Calculated properties

## baddeleyite-type hafnium oxide, (W_Hf + V_O) complex, at the O site with 4 Hf neighbors (average distance 2.20 Å), spin moment 2 μB in the 0 charge state and 3 μB in the -1 charge state, with the -1 charge state in a metastable structure
DD-r2SCAN results
remark: from an extrapolated curve; such barriers missed their lab check, and real ones can be far lower
classical barrier to electron trapping by the defect in charge state 0, from configuration-coordinate curves: 0.00 eV